DFT results

formula	symmetry	system	method	result
C3H8ClNO4	P21/c	at 1 GPa	DFT-LDA	electron effective mass m* 1.35 m_0
ordered Mg0.5Cd0.5Zn2Rh4Ge	I4/mmm	-	SevenNet-l3i5 (machine-learned potential)	cell volume per atom 14 Å^3/atom